Q: What does transition-state theory on HSE06-D3(BJ)//r2SCAN+rVV10 give for the reaction O-H* + WF6 → O-WF5* + HF (first ligand exchange) on α-quartz SiO2(0001) with 9.7 geminal silanols per nm² (in-plane supercell area of 1.44 nm²) (remark: r2SCAN+rVV10 missed its lab check on barriers; a lower path may exist)?
A: The log_10 r for barrier crossing from the gas phase (r in s⁻¹ per unoccupied site, p = 1 Torr, T = 100 °C) is -7.3, the log_10 r for barrier crossing from the gas phase (r in s⁻¹ per unoccupied site, p = 1 Torr, T = 200 °C) is -5.7, the log_10 r for barrier crossing from the gas phase (r in s⁻¹ per unoccupied site, p = 1 Torr, T = 300 °C) is -4.6, the log_10 r for barrier crossing from the gas phase (r in s⁻¹ per unoccupied site, p = 1 Torr, T = 400 °C) is -3.9, the log10 k for the surface reaction of the adsorbed reactant (k in s⁻¹, 100 °C) is -0.3 and the log10 k for the surface reaction of the adsorbed reactant (k in s⁻¹, 200 °C) is 2.0.

Q: What does transition-state theory on HSE06-D3(BJ)//r2SCAN+rVV10 give for the etch step (*Ge)2(*GeH)Ge(SH) + HF(g) → (*Ge)2GeF(SH) + *GeH2 (HF breaking the Ge-Ge dimer bond) on Ge(100)-(2×1):H,SH in which every dimer carries one SH and one H and every SH sits on the same side of the row (site atom Ge initially bonded to S (2.26 Å) and three Ge (2.45, 2.46, 2.50 Å), 1.28 nm² supercell) (remark: r2SCAN+rVV10 missed its lab check on barriers)?
A: The log10 of the pseudo-first-order rate constant in s⁻¹ per free site, from the gas at 1 Torr and 25 °C is -17.1, the log10 of the pseudo-first-order rate constant in s⁻¹ per free site, from the gas at 1 Torr and 250 °C is -8.4, the log10 of the pseudo-first-order rate constant in s⁻¹ per free site, from the gas at 1 Torr and 600 °C is -3.7, the log10 k (k in s⁻¹) at 25 °C, starting from the adsorbed state is -14.1, the log10 k (k in s⁻¹) at 250 °C, starting from the adsorbed state is -2.5 and the log10 k (k in s⁻¹) at 600 °C, starting from the adsorbed state is 3.6.

Q: What does transition-state theory on HSE06-D3(BJ)//r2SCAN+rVV10 with a ωB97M-V cluster correction give for the etch step (*Si)2(*SiCl)Si• + PF5(g) → (*Si)2(*SiCl)SiF + PF4(g) (the dangling bond taking F from PF5) on (2×1)-reconstructed Si(100) surface with each dimer atom capped by a single Cl (simulation cell of 1.18 nm²) (remark: r2SCAN+rVV10 missed its lab check on barriers; semilocal DFT tends to lower or remove radicals' barriers)?
A: The common logarithm of the rate in s⁻¹ per empty site for crossing the barrier from the gas at 1 Torr and 25 °C is -14.4, the common logarithm of the rate in s⁻¹ per empty site for crossing the barrier from the gas at 1 Torr and 250 °C is -7.0, the common logarithm of the rate in s⁻¹ per empty site for crossing the barrier from the gas at 1 Torr and 600 °C is -2.8, the log₁₀ of the surface reaction rate constant k (s⁻¹) from the adsorbed state at 25 °C is -7.1, the log₁₀ of the surface reaction rate constant k (s⁻¹) from the adsorbed state at 250 °C is 1.6 and the log₁₀ of the surface reaction rate constant k (s⁻¹) from the adsorbed state at 600 °C is 6.2.

Q: What does transition-state theory on ωB97M-V//r2SCAN+rVV10 give for the reaction SiH2(g) + CH3* → CH2(SiH3)* (insertion in a surface bond) at a surface Si atom on otherwise H-covered 3C-SiC(001)-2×1 (a neighbouring Si bears H, 1.52 nm² cell) (remark: not checked against measurements; a structure isn't fully relaxed)?
A: The lg(r/s⁻¹) per free surface site, gas → TS, 1 Torr, 1100 °C is 0.3, the lg(r/s⁻¹) per free surface site, gas → TS, 1 Torr, 1350 °C is 0.7 and the lg(r/s⁻¹) per free surface site, gas → TS, 1 Torr, 1600 °C is 1.1.

Task: estimate the transition-state theory on RPBE//r2SCAN+rVV10 result for the reaction MeOH → OMe* + H* (dissociative adsorption) on bare TiN(100) surface (A = 1.16 nm² per surface cell) (remark: r2SCAN+rVV10 missed its lab check on barriers; its electronic state is in doubt).
Answer: lg(r/s⁻¹) per free surface site, gas → TS, 1 Torr, 300 °C -1.0 and lg(r/s⁻¹) per free surface site, gas → TS, 1 Torr, 400 °C -0.6

Task: estimate the transition-state theory on r2SCAN+rVV10 result for the reaction NH3(g) + CH3* → NH2* + CH4(g) (exchange with a surface group; the molecule's H atom bonds to the surface group's C atom, and the rest of the molecule stays on the surface) at a surface Ga atom on +1.5% in-plane-strained GaN(101̄0) with no spectator adsorbates (neighbouring N site occupied by H, cell area 1.35 nm²) (remark: not checked against measurements).
Answer: lg(r/s⁻¹) per free surface site, gas → TS, 1 Torr, 700 °C 2.2, lg(r/s⁻¹) per free surface site, gas → TS, 1 Torr, 900 °C 2.2, lg(r/s⁻¹) per free surface site, gas → TS, 1 Torr, 1100 °C 2.2, log10 k (s⁻¹) for barrier crossing from the adsorbed state, 700 °C 5.5, log10 k (s⁻¹) for barrier crossing from the adsorbed state, 900 °C 6.8 and log10 k (s⁻¹) for barrier crossing from the adsorbed state, 1100 °C 7.7

Task: estimate the transition-state theory on RPBE//r2SCAN+rVV10 result for the reaction N-SiH(NMe2)2* + N → N-Si(NMe2)2* + NH (hydrogen abstraction by a radical; following N-H* + SiH(NMe2)3 → N-SiH(NMe2)2* + HNMe2; the grafted Si is bonded to one NH of the surface) on NH₂/NH-terminated β-Si₃N₄(0001) (6.0 and 6.0 nm⁻², respectively) (in-plane supercell area of 1.50 nm²) (remark: not checked against measurements).
Answer: log_10 r for barrier crossing from the gas phase (r in s⁻¹ per unoccupied site, p = 1 Torr, T = 100 °C) 1.9, log_10 r for barrier crossing from the gas phase (r in s⁻¹ per unoccupied site, p = 1 Torr, T = 200 °C) 2.5, log_10 r for barrier crossing from the gas phase (r in s⁻¹ per unoccupied site, p = 1 Torr, T = 300 °C) 3.0 and log_10 r for barrier crossing from the gas phase (r in s⁻¹ per unoccupied site, p = 1 Torr, T = 400 °C) 3.3